Computed values

Calculations on the etch reaction MgF2(s) + HNMe2(g) → MgF(NMe2)(g) + HF(g) of bulk MgF2 (P42/mnm) with RPBE//r2SCAN+rVV10 (remark: only r2SCAN+rVV10 has a lab check's verdict) yield an overall reaction energy per atom removed of 4.47 eV. Calculations on the reaction Al* + 3 F* + 2 Zn(C2H5)2(g) → Al vacancy + AlF(C2H5)2(g) + 2 ZnF(C2H5)(g) at a top Al atom (originally bonded to 4 F and 2 O) on amorphous AlOF (in a rebuilt form of the surface, 1.39 nm² cell) with rev-vdW-DF2//r2SCAN+rVV10 (remark: r2SCAN+rVV10 missed its lab check on which materials etch; one site of one small amorphous model) yield an overall reaction energy per atom removed of 5.95 eV. Calculations on the etch reaction 1/2 Y2O3(s) + 3 H(Me2amd)(g) → Y(Me2amd)3(g) + 1.5 H2O(g) (Me2amd = N,N'-dimethylacetamidinate) of Y₂O₃ (bulk) (Ia-3) with HSE06-D3(BJ)//r2SCAN+rVV10 (remark: only r2SCAN+rVV10 has a lab check's verdict) yield an overall reaction energy per atom removed of 2.19 eV. Calculations on the reaction Al* + 3 F* + 2 SiI4(g) → Al vacancy + AlFI2(g) + 2 SiFI3(g) at a top Al atom (originally bonded to 5 F) on α-AlF3(01-12) at its fivefold site (1.92 nm² cell) with HSE06-D3(BJ)//r2SCAN+rVV10 (remark: r2SCAN+rVV10 missed its lab check on which materials etch) yield an overall reaction energy per atom removed of 4.89 eV. With r2SCAN+rVV10, we obtain for the etch reaction LaF3(s) + 2 CO(g) → LaF3(CO)2(g) of LaF₃ (bulk) (P-3c1) an overall reaction energy per atom removed of 3.92 eV. Calculations on the reaction Al* + 3 CH3OH(g) → Al vacancy holding 3 H + Al(OCH3)3(g) at a top Al atom (originally bonded to 3 O) on clean (0001) facet of α-Al₂O₃ (1.37 nm² surface cell) with rev-vdW-DF2//r2SCAN+rVV10 (remark: r2SCAN+rVV10 missed its lab check on which materials etch) yield an overall reaction energy per atom removed of -0.42 eV. With HSE06-D3(BJ)//r2SCAN+rVV10, we obtain for the reaction Cu* + 2 Cl* + C2H6(g) → Cu vacancy + CuCl(C2H5)(g) + HCl(g) at a top Cu atom (originally bonded to 4 Cl) on (001)-oriented CuCl₂ surface (1.67 nm² surface cell) (remark: r2SCAN+rVV10 missed its lab check on which materials etch; a lower magnetic state may exist; its electronic state is in doubt) an overall reaction energy per atom removed of 5.06 eV. Calculations on the reaction Y* + 3 F* + C2H6(g) → Y vacancy + YF2(C2H5)(g) + HF(g) at a top Y atom (originally bonded to 8 F) on (010)-oriented YF₃ surface (1.66 nm² surface cell) with ωB97M-V//r2SCAN+rVV10 (remark: r2SCAN+rVV10 missed its lab check on which materials etch) yield an overall reaction energy per atom removed of 9.36 eV.